Q: What does r2SCAN+rVV10 give for Tl3CeSb2S6 (space group No. 12)?
A: The enthalpy of formation is -0.81 eV per atom.

Task: estimate the r²SCAN result for La5YIn3 (space group No. 193).
Answer: enthalpy of formation -0.48 eV per atom

Q: What does r²SCAN give for HfZr3Pb2C2 (space group No. 156)?
A: The enthalpy of formation is -0.78 eV per atom.

Task: estimate the r²SCAN result for RhPd3Zn4 (space group Pmmm).
Answer: enthalpy of formation -0.59 eV per atom